DFT results

* ZnSnP2 (P-4m2, no. 115): DFT (r2SCAN) rms thermal displacement of Zn atoms parallel to c at 298 K 0.100 angstrom, u_rms of Zn perpendicular to c at 298 K 0.099 angstrom, rms thermal displacement of Sn atoms parallel to c at 298 K 0.088 angstrom, u_rms of Sn perpendicular to c at 298 K 0.085 angstrom, rms thermal displacement of P atoms parallel to c at 298 K 0.085 angstrom, u_rms of P perpendicular to c at 298 K 0.087 angstrom
* Ba4ZrO6 (R-3c, no. 167), at 300 K: DFT (r2SCAN) force from third-order IFCs as % of that from second-order IFCs at classical thermal displacements 16, four-phonon share of heat-carrying phonon scattering in per cent 9, wave-like tunneling share of κL in percent 19
* Zn2SeS (R3m, no. 160): DFT (r2SCAN) strongest IR peak position 260 cm-1, integrated IR intensity (strongest peak) 350 km/mol, sum of IR intensities 916 km/mol, maximum polar-mode LO frequency ωLO 333 cm-1
* Cu3AsSe3S (Cm, no. 8), valence-band holes: r²SCAN+SOC (remark: The undoped crystal's own electrons and holes change the coefficient by 10 μV/K or more up to 10²¹ per cm³ at 300 K, up to 10²¹ at 600 K and up to 10²¹ at 900 K, and the second set's often at heavier doping and lower temperature too. Those values hang on the overlap, and on giving electrons and holes the same relaxation time. r2SCAN can close a real gap. HSE06 gives these bands no gap) peak τ-scaled power factor σS²/τ at 300 K 5.2 ×10¹⁰ W/(m K² s), peak τ-scaled power factor σS²/τ at 600 K 19 ×10¹⁰ W/(m K² s), peak τ-scaled power factor σS²/τ at 900 K 31 ×10¹⁰ W/(m K² s)
* Na3RuH7 (P42/mnm): DFT (r2SCAN) distance between the nearest ruthenium and hydrogen atoms 1.63 angstrom, distance between the nearest sodium and hydrogen atoms 2.19 angstrom
* Sr5O(PO4)3 (P63/m, no. 176): r²SCAN and HSE06 maximum polar-mode LO frequency ωLO 1104 cm-1
* AgCuGa2O4 (P-6m2, no. 187): DFT (r2SCAN) (remark: signs depend on the cell's orientation) electronic contribution to the Pockels coefficient r22 -0.30 pm/V
* Ge2O3(SO4) (Pmn21, no. 31): r²SCAN and r²SCAN+rVV10 (remark: signs depend on the cell's orientation) electronic contribution to the Pockels coefficient r33 0.41 pm/V, electronic contribution to the Pockels coefficient r23 -0.73 pm/V, electronic contribution to the Pockels coefficient r51 0.34 pm/V, electronic contribution to the Pockels coefficient r42 -0.68 pm/V, electronic contribution to the Pockels coefficient r13 0.33 pm/V
* LaMnSi2 (Cmcm, no. 63): DFT-PBEsol a-axis resistivity at 300 K 240 μΩ-cm, b-axis resistivity at 300 K 640 μΩ-cm, c-axis resistivity at 300 K 180 μΩ-cm
* colquiriite-type LiSrAlF6: DFT (r2SCAN) average on-site force constant of Li 60 N/m, average on-site force constant of Sr 129 N/m, average on-site force constant of Al 403 N/m, average on-site force constant of F 132 N/m
* Zr2Pt2GaBi (I-42d), at 600 K: DFT (r2SCAN) force from third-order IFCs as % of that from second-order IFCs at classical thermal displacements 20, four-phonon share of heat-carrying phonon scattering in per cent 6, wave-like tunneling share of κL in percent 5
* Ba2Bi2O5 (P21/c), holes: HSE06+SOC Seebeck coefficient at 300 K and a carrier concentration of 1e+18 cm⁻³ 578 uV/K, Seebeck coefficient at 300 K and a carrier concentration of 1e+19 cm⁻³ 382 uV/K, Seebeck coefficient at 300 K and a carrier concentration of 1e+20 cm⁻³ 204 uV/K, Seebeck coefficient at 300 K and a carrier concentration of 1e+21 cm⁻³ 83 uV/K
* Zn2PdO4 (Imma, no. 74): HSE06+SOC undoped Seebeck coefficient at 900 K in the density-of-states scattering model -720 uV/K
* Ge3TeSe2 (P3m1, no. 156): HSE06+SOC thermopower S (undoped, T = 300 K) -167 uV/K, thermopower S (undoped, T = 600 K) -125 uV/K, thermopower S (undoped, T = 900 K) -93 uV/K
* YRhSi (Pnma, no. 62): DFT (r2SCAN) Drude plasma energy 3.0 eV, root mean square electron velocity on the Fermi surface 0.39 ×10⁶ m/s, N_↑(EF) + N_↓(EF) 0.41 per eV per atom, electron–phonon coupling constant λ 0.39, electron–phonon transport coupling constant λtr 0.41, energy below which phonons contribute 50% of the transport coupling constant λtr 16 meV
* Lu2Hf2O7 (C2/m, no. 12): DFT (r2SCAN) cv at 298 K 0.264 kJ/(kg K)